Q: What does PBEsol give for Sc3AlN4 (I4/mmm) (+0.5% biaxial strain in the (001) plane)?
A: The compression modulus is 213 GPa.